Simulation summary

Crystal; System; Theory; Remark; Transition level above valence band of amorphous La2O3 (+2/0) [eV]
oxygen vacancy with 2 incorporated hydrogen atoms near the interface of amorphous La2O3 on amorphous SiO2; 0.5 Å into the amorphous La2O3 from interface 1; HISS; "one site in one model; includes a wider rearrangement of the stack; its depth differs with its charge; the same calculation in HSE06 missed its lab check"; 3.78